First-principles data

Within r2SCAN meta-GGA, BaGeAs2 in I-42d, No. 122 is found to have a density of 5.242 g/cm³, a mean nearest-neighbour (NN) spacing of 2.659 angstrom, an a-axis lattice constant of 7.476 angstrom, a unit-cell parameter c of 8.157 angstrom and an average distance d_avg from As to the 2 nearest atoms of 2.437 angstrom.
A Pb atom occupying an In lattice site (PbIn) in Zr5In2Sn in I4/mcm, No. 140 (1 out of 8) was studied in r2SCAN meta-GGA, where its electronic density of states near the Fermi level (within about 0.4 eV) equals 1.035 states/eV per atom.